Simulation summary

GGA-PBEsol gives Ti2MoNi (Fm-3m) a density of states within about 0.2 eV of the Fermi level of 0.538 states/eV per atom, a mean Fermi velocity of 3.440 10⁵ m/s, a shear modulus (Hill average) of 83.94 GPa, a Young's modulus (Hill average) of 218.4 GPa, an elastic constant C11 of 310.7 GPa and an elastic constant C12 of 119.2 GPa.
PET-OMat-S (machine-learned potential) predicts that zinc-blende indium bismuthide has an energy relative to the P4/nmm structure of 12.02 meV/atom.
GGA-PBEsol gives CuGaSn (F4̄3m) a lowest optical phonon at the zone centre (negative if imaginary) of 129.2 cm⁻¹, an electron-phonon coupling constant λ of 0.548 and an electrons' mean free path at 300 K of 10.43 nm.
HSE gives Al₂GaInN₄ (P4̄2m) (-1% biaxial strain in the (001) plane) a calculated band gap of 3.16 eV.
LDA gives Nb3Pd (Pm-3n) a density of states within about 0.2 eV of the Fermi level of 1.205 states/eV per atom.
evGW@r²SCAN predicts that AlGa₃P₂Sb₂ (Pmm2) has a calculated smallest direct gap of 1.136 eV.
MACE-MPA-0 (machine-learned potential) predicts that Sc3SiO (P4/mbm) has an elastic constant C44 of 57.14 GPa, a highest zone-centre vibration of the computed cell of 421.8 cm⁻¹, a Poisson's ratio (Hill average) of 0.281, a longitudinal speed of sound in a polycrystal of 6.964 km/s, a transverse speed of sound in a polycrystal of 3.845 km/s and an elastic Debye temperature of 503.3 K.
r²SCAN predicts that chalcopyrite BeSiN2 (I-42d) (-1.5% biaxial strain in the (100) plane) has an energy relative to the unstrained cell of 5.615 meV/atom and a mean in-plane stress, positive in tension of -7.025 GPa.